NbMn$_{2}$NiP$_{2}$ (No. 26) / DFT-r2SCAN / V/N: 12.8 Å3/atom
Mg$_{3}$Cu$_{3}$Ga$_{8}$(011) surface (No. 71) / DFT-r2SCAN / γ$_{surf}$: 0.91 J m-2
Ag2MgGeTe4 (I-42m) / DFT-r2SCAN / modulus of rigidity: 14 GPa / modulus of elasticity: 37 GPa
Sc$_{2}$Ti$_{2}$O$_{7}$ (No. 12) / G0W0 from r²SCAN / calculated E$_{g}$,dir − E$_{g}$ (G0W0, no excitonic effects): 0.11 eV
ZnBe$_{3}$Se$_{4}$ (No. 121) / DFT-r2SCAN / modulus of rigidity: 48 GPa / modulus of elasticity: 119 GPa
MoZn$_{3}$ (No. 221) / DFT-r2SCAN / incompressibility: 154 GPa
L10 TiRh / PBEsol+DMFT at 600 K with a fixed double counting / spectral weight on magnetic ions normalised to the total at the poorer edge of the DMFT energy gap, assigned 0 if there is no gap or a broad band sets it: 0.00 %
Hf7TiO16 (P1) / G0W0 from r²SCAN, before the exciton / calculated E$_{g}$ (G0W0, no excitonic correction): 5.33 eV